Computed values

ordered Mo₁.₅W₁.₅Sn in R3̄ / HSE12 / computed bandgap 0.00 eV
Co1 Ga1 Nb6 in Pm3̄ / PBEsol+DMFT / computed bandgap 0.00 eV